Calculated properties

Formula; Space group; System; Method; Result
Ba2 F2 Fe2 O1 Se2; I4/mmm, tetragonal; neutral vacant F site (Va_F), simulation box of 36 atoms; r2SCAN; "N(E) within ~0.4 eV of EF 0.122 states/eV per atom; spin polarisation in the vicinity of the Fermi level -99.24 %; net spin magnetisation per cell 31 μ_B; max. atomic spin moment ms 3.396 μ_B"
Hf2 O8 Ti1 V1; Imm2, orthorhombic; -; PBEsol; volume per atom 11.3 Å3/atom
As1 Hf2 Ni1 P1(10-10) slab; P63/mmc, hexagonal; film thickness 13.0 Å; LDA; N(E) within ~0.2 eV of EF 0.353 states/eV per atom
Cu2 In1 La1 O4; P-3m1, trigonal; -; r2SCAN+rVV10; volume per atom 15.9 Å3/atom